Calculated properties

When Ba6 Br3 Rh1 Se2 (C2/m) is calculated with r²SCAN+rVV10, the site-projected magnetic moment of Rh is -0.08 μB. When La4NiFe3O12 (lanthanum nickel iron oxide) (P-1) is calculated with r²SCAN+U, the site-projected magnetic moment of Ni is 1.52 μB. We ran DFT (r2SCAN) on intermetallic FePd7 (Fm-3m) and found that its site-projected magnetic moment of Fe is 3.62 μB. We ran DFT (r2SCAN) on intermetallic Hf2MnNi9 (P4/mmm) and found that its site-projected magnetic moment of Hf is -0.04 μB and its site-projected magnetic moment of Mn is 3.71 μB. When Sr6Ca2CuCo7O24 (P1) is calculated with r²SCAN+U, the site-projected magnetic moment of Cu is -0.57 μB. When RbAg2HfF8 (rubidium silver hafnium fluoride) (C2/m) is calculated with DFT (r2SCAN), the site-projected magnetic moment of Ag is 0.30 μB. We ran DFT (r2SCAN) on Li2Tl2NpS4 (C2/m) and found that its site-projected magnetic moment of Np is 2.96 μB. When Na4Ag3BaF12 (Im-3) is calculated with DFT (r2SCAN), the site-projected magnetic moment of Ag is 0.56 μB and the site-projected magnetic moment of F is 0.11 μB.